First-principles data

reaction Ru(CH2CHCHCH2)(PhEt)(g) + 12 (CH3)2NNH2(g) → Ru(s) + 12 CH3NCH2(g) + 12 HCN(g) + 20 H2(g), PhEt: ethylbenzene / CCSD(T) with measured sublimation enthalpies / reaction enthalpy at 298 K 13.97 eV
reaction MoH2(EtCp)2(g) + 28/3 O3(g) → Mo(s) + 14 CO2(g) + 10 H2(g) / ωB97M-V with measured sublimation enthalpies (remark: this method missed its lab check) / reaction enthalpy at 298 K -75.01 eV
reaction 1/2 [RhCl3]2(g) + 1/2 B2H6(g) → Rh(s) + BCl3(g) + 3/2 H2(g) / CCSD(T) with measured sublimation enthalpies / reaction enthalpy at 298 K -3.93 eV